Calculated properties

Calculations on AtCN in R3m (cell parameters taken from CIN) with HSE06+D3 (remark: doubtful) yield an electron band mass of 0.88 mₑ. With optB86b-vdW, we obtain for Mg4Te2I3Br in Cm (remark: doubtful) an electron band mass of 0.34 mₑ. Calculations on In<sub>2</sub>Mg<sub>3</sub>O<sub>6</sub> in R3m with r²SCAN+rVV10 yield an electron band mass of 0.35 mₑ. With EV93, we obtain for CuNbO<sub>3</sub> in R-3 an electron band mass of 2.62 mₑ.